When the etch step (*Si)GeCl3 → *SiCl + GeCl2(g) (GeCl2 leaving) on H-terminated Si(111) (one H per surface Si atom) (lateral cell size: 1.15 nm²) is calculated with RPBE//r2SCAN+rVV10 (remark: r2SCAN+rVV10 missed its lab check on desorption), the rxn energy (to sep. products) is -0.14 eV and the desorption energy E$_{des}$ of the volatile product is -0.11 eV.
We ran HSE06-D3(BJ)//r2SCAN+rVV10 on the reaction O-H* + GeCl4 → O-GeCl3* + HCl on dried amorphous SiO$_2$ surface exposing strained Si sites (free OH density 1.4 nm⁻²) (1.45 nm² periodic slab model) (remark: not checked against measurements; one patch of a glass that a learned potential made; the slab has a lower form) and found that its energy change of reaction from isolated reactants to adsorbed products is -0.48 eV, its reaction energy from the separated reactants to the separated products is -0.17 eV and its desorption energy E$_{des}$ of the gas-phase product is 0.31 eV.
We ran r2SCAN+rVV10//rev-vdW-DF2 on the Mo(321) surface reaction step Al(CH$_3$)$_3$Cl(s) + MoCl$_4$(s) → Al(CH$_3$)$_2$Cl(s) + Mo(CH$_3$)Cl$_4$(s), with (s) denoting an adsorbed surface species (remark: this method puts whole depositions too far uphill) and found that its reaction energy at infinite separation of the adsorbed species is -0.17 eV.
When cleavage of hydrogen from surface-bound CH$_3$CCH$_2$, with CH$_2$CCH$_2$ and H both staying adsorbed, on NiSi$_2$(111) terminated by silicon is calculated with rev-vdW-DF2 (remark: not checked against measurements), the reaction energy at infinite separation of the adsorbed species is 0.00 eV.
We ran ωB97M-V//r2SCAN+rVV10 on the reaction CHO2* + H* → H2 + CO2* at a full inhibitor layer of HCOOH (bound by HCOOH + OH* → CHO2* + H2O; 4.5 per nm²) on OH-terminated amorphous Al$_2$O$_3$ (7.2 OH nm⁻²) (1.11 nm² periodic slab model) (remark: r2SCAN+rVV10 missed its lab check on layers' densities and losses; a product that is written as adsorbed lies loose; one patch of a glass that a learned potential made; other bonds change too; the initial surface has a lower form; the slab has a lower form) and found that its ΔE$_r$ (gaseous product desorbed) is 1.04 eV.
When the reaction Si-O + H2O → Si-OH + H-O of one molecule with one Si-O bond in a-Si$_2$N$_2$O (for one representative 1.61 Å Si–O bond, attacked Si coordinated by 3 O and 1 N, leaving O by 2 Si, Si–O–Si angle 122°) is calculated with rev-vdW-DF2 on r2SCAN+rVV10 geometries (remark: the same calculation in r2SCAN+rVV10 missed its lab check on reaction energies; a learned potential made the glass; other bonds change too; the attacked bond doesn't fully break), the product-state energy with the free molecule plus empty glass as the zero of energy (negative = more stable) is 1.48 eV.
We ran rev-vdW-DF2//r2SCAN+rVV10 on the etch step *PtCl2 + *Cl → PtCl3(g) (the Pt is an adatom, and takes Cl from the terrace) on Pt(111) with 0.9 Cl per nm² on its terrace (1.07 nm² cell) (remark: not checked against measurements; its electronic state is in doubt; the open-shell product is less sure) and found that its energy change of reaction through to fully separated products is 3.76 eV and its desorption energy of the product molecule is 3.78 eV.
When the reaction Al(N(CH3)2)2(acac)* → Al(N(CH3)2)2* + acac* on Al-terminated θ-CuAl2(001) (acac: acetylacetonate) is calculated with RPBE//rev-vdW-DF2 (remark: this method puts whole depositions too far uphill; the surface itself rearranges), the reaction energy at infinite separation of the adsorbed species is -0.02 eV.